Computed values

According to ωB97M-V/SMD//B3LYP-D4, the second transition structure in the reaction where H3PO4 cleaves the Si–N bond of SiF3–NHSiH3 (a molecular model of silicon nitride) in water (no further explicit waters, etchant at 1 mol/L, associative path; at this point: H transfer) has a Wiberg bond index of the Si–N bond to the leaving group of 0.66, an IAO charge on the central Si atom of 2.00 e and a leaving-nitrogen IAO charge of -1.12 e.
According to ωB97M-V/SMD//B3LYP-D4, the first transition state, in aqueous solution, of Si-N scission in a silicon nitride cluster, Si(NH2)2(OH)-NHSiH3, by the F⁻ anion (6 further explicit waters, etchant at 1 mol/L, associative path; at this point: Si-F forms) has a Wiberg bond index of the Si–N bond to the leaving group of 0.75, an IAO charge on the central Si atom of 1.77 e, a leaving-nitrogen IAO charge of -1.18 e and a Wiberg bond order (WBO) of the forming silicon–fluorine bond of 0.22.
At the ωB97M-V/SMD//B3LYP-D4 level, the first transition state in the aqueous cleavage of the Si-N bond of SiF3-NHSi(OH)3 (a cluster model of silicon nitride) by H3PO4 (3 further explicit waters, etchant at 1 mol/L, associative path; at this point: Si-O forms) (remark: the vibrations don't confirm a saddle) shows a Wiberg bond index of the Si–N bond to the leaving group of 0.83, an IAO charge on the central Si atom of 2.06 e, a leaving-nitrogen IAO charge of -1.23 e and a Wiberg bond order (WBO) of the forming silicon–oxygen bond of 0.10.
According to ωB97M-V/SMD//B3LYP-D4, the intermediate in the aqueous cleavage of the Si-N bond of Si(OH)3-NHSiH3 (a cluster model of silicon nitride) by acid hydrolysis with H3O⁺ (no further explicit waters, etchant at 1 mol/L, associative path; at this point: adduct) has a Wiberg bond index of the Si–N bond to the leaving group of 0.49, an IAO charge on the central Si atom of 1.89 e and a leaving-nitrogen IAO charge of -0.94 e.